compound & space group & system & theory & calculated minimum direct energy gap [eV] & direction-averaged hole mass m$_{h}$ (harmonic mean) [m_e] \\
\hline
LaClAt$_{2}$ & No. 160 & +1% (0001) biaxial strain & N12-SX & 2.944 & 0.514 \\